Calculated properties

Crystal, Symmetry, Case, Theory, Remark, Result
beta-Ga₂O₃, C2/m, "point defect Hg_Ga, charge +1, spin 1, on the Ga site with 6 O at a mean 2.00 Å, about Cs symmetry, nucleus: Ga with 6 O at 1.91 to 2.13 Å, 3.19 Å from the atom with the most spin, mean of 2 alike", HSE, the isotropic part lacks core polarization, isotropic hyperfine parameter a(⁶⁹Ga) -18.1 MHz; ⁶⁹Ga anisotropic hyperfine parameter b (A∥ = a + 2b) -0.09 MHz
O interstitial near the SiO₂/4H-SiC(112̄0) interface, -, "0.8 Å into the amorphous SiO2 from interface 1, bonded to 2 Si at charge 0, bonded to 2 Si at charge -2", HSE, one site in one model; shallow levels aren't counted; includes a wider rearrangement of the stack; the defect moves or rebonds away from this site; its depth differs with its charge, favored charge state with the Fermi energy at the 4H-SiC VBM 0.00 e; thermodynamically stable charge state with the Fermi level at the 4H-SiC CBM -2 e
adsorbed HCOOH on Mo(321) with preadsorbed N(CH₃)₂ at 3.6 per nm², -, 1.11 nm² cell, RPBE//rev-vdW-DF2, the same calculation in rev-vdW-DF2 missed its lab check on clean surfaces, E_ad (negative = bound) -0.11 eV; adsorption energy difference from the bare surface (positive if weaker) 0.95 eV
gas-phase abstraction Rh(EtCp)(CO)2 + H → Rh(cyclo[C(CHCH3)CHCHCHCH])(CO)2 + H2, -, -, transition-state theory with Eckart tunneling on ωB97M-V//ωB97X-D3(BJ), not checked against measurements, log10(k_∞/k_coll) at 100 °C -5.5; log10(k_∞/k_coll) at 200 °C -4.9; log10(k_∞/k_coll) at 300 °C -4.4; log10(k_∞/k_coll) at 400 °C -4.1
Cu, Fm3̄m, "Re randomly substituted for Cu, 2.9 per 100 lattice sites", GGA-PBEsol, -, shortest Re–Re distance 2.37 Å; smallest separation between any rhenium atom and its nearest copper neighbour 2.50 Å; shortest Cu–Cu distance 2.44 Å
O vacancy in the near-interface region of amorphous SiO₂ on a single MoS₂ layer, -, "3.2 Å into the amorphous SiO2 from interface 2, at a site bonded to 2 Si", TASK, one site in one model; one charge is only metastable; not converged with the cell's size; the same calculation in HSE06 missed its lab check, trap level E_t(+2/+1) measured from E_V of the MoS₂ monolayer -0.12 eV; trap level E_t(+2/0) measured from E_V of the MoS₂ monolayer -0.68 eV
intermediate complex in the ligand exchange Ga(C₂H₅)₂F + Zn(C₂H₅)₂ → Ga(C₂H₅)₃ + Zn(C₂H₅)F in the gas phase, -, "singlet, with both the old and the new bonds", PBE0-D3(BJ)//ωB97X-D3(BJ), not checked against measurements, relative enthalpy ΔH at 298 K (isolated reactants taken as zero) -65.0 kJ/mol
non-crystalline GeSe, -, "reaction Ge-Se + H2O → Ge-OH + H-Se of one molecule with one Ge-Se bond, at one 2.43 Å bond picked for a low transition state, with the attacked Ge bonded to 2 Se and 2 Ge, and the leaving Se to 2 Ge at an angle of 94° to the bond", r2SCAN+rVV10, this method missed its lab check on reaction energies; a learned potential made the glass, overall reaction energy from the free gas molecule and guest-free glass to the product (negative if downhill) 0.23 eV
Si–N bond cleavage by aqueous HF₂⁻ in the silicon nitride cluster model Si(NH₂)₂(OH)-NHSiH₃, -, "1 further explicit water, etchant at 1 mol/L, an alternative to the lowest path found, associative path", DLPNO-CCSD(T)/CBS//B3LYP-D4 plus ωB97M-V/SMD solvation, this method missed its lab check; with so few waters the barrier may be far off; ωB97M-V's Si-N barriers are far below those from measured etch rates, Gibbs free energy barrier at 25 °C (largest rise from the reactants or any preceding minimum) 75.5 kJ/mol
HF adsorbed on F-precovered Rh(111) with 9.9 F atoms per nm², -, 1.01 nm² cell, r2SCAN+rVV10//rev-vdW-DF2, the same calculation in rev-vdW-DF2 missed its lab check on clean surfaces; an adsorbed state may be short-lived; the slab's lower magnetic state isn't used; it binds differently on the clean surface, adsorption energy difference from the bare surface (positive if weaker) -0.67 eV
ZrSiO4, I41/amd, "vacancy of O, net spin 1 μB at charge -1 and 0 μB at charge -2, in a metastable form at charge -1", HISS, "the spin is unsure; a lower electronic state was found; such barriers missed their lab check, and real ones can be far lower", classical electron capture barrier at charge -1 from the configuration coordinate diagram 0.03 eV; Marcus barrier for conduction-band electron capture by the -1 charge state 0.03 eV
TiAlN₂, I4₁/amd, "point defect Iᵢ, another low site, I takes a site of N and pushes that atom out, I next to 3 Al and 3 Ti and 11 N, host N displaced off the lattice sites, 0.10 Å from the nearest ideal N site", r²SCAN, -, "energy quantum of the softest of the three localised iodine vibrations with the host held fixed 26 meV; I vibrational energy ħω (middle of three modes, frozen host lattice) 30 meV; vibrational quantum hν of I in a rigid host (stiffest of three modes) 34 meV"
gas-phase reaction InMe2Et → InMeEt + Me, -, -, a collision-limit estimate on r2SCAN-D4//PBE0-D3(BJ), not checked against measurements, upper bound on log10(k∞/s⁻¹) at 400 °C -0.9
amorphous In-Zn oxide (In:Zn = 1:3), -, "O atom (bonded to 1 In and 3 Zn; 2.82 Å from the defect) at an O vacancy (charge 0; the missing O was bonded to 2 In and 2 Zn; nearest metals In at 1.5 Å, In at 2.0 Å, Zn at 2.5 Å, Zn at 2.9 Å and Zn at 3.0 Å)", r²SCAN, not checked against measurements; a learned potential made the glass; includes a lasting rearrangement of the glass; with the core hole its sign may differ, "ΔE_B(O 1s, initial state) with respect to the pristine-film O average 0.04 eV; O 1s binding energy shift in the initial-state approximation, relative to the same atom without the defect 0.26 eV"
ferroelectric orthorhombic HfO₂, -, "Sr_Hf–Y_Hf center, charge 0, spin 1/2, about C1 symmetry, nucleus: O with 2 Hf at 2.06 Å, 1 Y at 2.25 Å and 1 Sr at 2.86 Å, 2.61 Å from the atom with the most spin", r2SCAN on HSE06 geometries, "a lower, rearranged state exists; the electron may be partly the host's own; in a test radical the isotropic part was over 25% off the all-electron value", isotropic part of the ¹⁷O hyperfine tensor -15.8 MHz; ¹⁷O dipolar hyperfine coupling T (A∥ = a_iso + 2T) -12.3 MHz
near-interface O dangling bond bonded to three Hf for a-HfO₂ on 1L-WS₂, -, "1.8 Å into the amorphous HfO2 from interface 1, total charge 0, reaction: O-H + H′2 → O-H′ + HH′", HISS, one path at one site in one model; an end point may not be fully relaxed; the path dips below its start; not checked against measurements, energy change of the reaction (products minus reactants) 0.00 eV